First-principles data

We ran rVV10 on a neutral Ge vacancy in trigonal ordered Ge₀.₅SiSn₀.₅C in P3m1 (24 atoms per supercell, pure elements as reference) (remark: doubtful: it includes the strain energy of another functional's geometry) and found that its defect formation energy is -0.49 eV. When monoclinic ordered In₀.₅Sc₀.₅N(010) in Cm (5.3 Å slab) is calculated with MACE-MPA-0 (machine-learned potential), the E_surf is 1.36 J m-2. We ran DFT-PBEsol on kieserite-type MgH₂SeO₅ and found that its cell length a is 6.868 Å, its lattice parameter b is 8.222 Å and its c is 7.643 Å. We ran PBE+D3(BJ) on beta-Si₃N₄(0001) (7.3 Å slab) and found that its valence band maximum below the vacuum level is 5.77 eV. We ran DFT-PBEsol on orthorhombic NiCo₂Fe in Pmm2 and found that its D(E) averaged from about 0.4 eV below to about 0.4 eV above E_F is 1.097 states/eV per atom, its spin polarisation in the vicinity of the Fermi level is -40.67 % and its highest spin magnetic moment among all atomic sites is 2.417 μB. We ran DFT-PBEsol on trigonal Cd₂HgS₂Se(112̄0) in P3m1 (4.2 Å slab) and found that its electron affinity (EA) is 3.99 eV. When orthorhombic SnCuAg₂(100) in Pmn2₁ (7.1 Å slab) is calculated with DFT (r2SCAN), the D(E) averaged from about 0.2 eV below to about 0.2 eV above E_F is 0.308 states/eV per atom. When monoclinic PbHfZr₂Si₂O₁₂ in C2 is calculated with DFT-PBEsol, the cell volume per atom is 20.7 Å^3/atom.